First-principles data

When orthorhombic Ir2Pd3 in Immm is calculated with MACE-MPA-0 (machine-learned potential), the V/N is 14.8 Å^3/atom. We ran HSE on a sheet of rhombohedral BiSbI6 in R3 (2 layers) and found that its calculated E_g (direct) is 2.867 eV. We ran LAK on rhombohedral ScInGaAlO6 in R3 and found that its average electron effective mass is 0.38 m₀. We ran r²SCAN on rhombohedral Ga2AlInO6 in R3 (remark: doubtful: it includes the strain energy of another functional's geometry) and found that its energy relative to the composition-weighted average of GaAlO3 and GaInO3 in their R-3 forms is 29.89 meV/atom. We ran GGA-PBE on tetragonal HgBa2Ca2Cu3O8 in P4/mmm and found that its DOS within ~0.4 eV of E_F is 0.154 states/eV per atom. We ran LDA on the (100) surface of InGa2Al2P5 in Imm2 (3.9 Å film) and found that its calculated electronic band gap is 1.60 eV. We ran GGA-PBEsol on Fe substituting for V (site 1 of 2) in VMoN2 in P3m1 (12.5% Fe) and found that its unit cell dimension a is 2.784 Å, its lattice parameter c is 10.89 Å, its average bond length at the dopant site (6 nearest neighbors) is 2.103 Å and its lattice volume change on a per-atom basis is 0.020 %. We ran WC on a (1 1 0)-oriented surface of cubic NbNiSi in F-43m (8.0 Å film) (remark: doubtful: it includes the strain energy of another functional's geometry) and found that its surface energy per unit area is 2.15 J/m^2.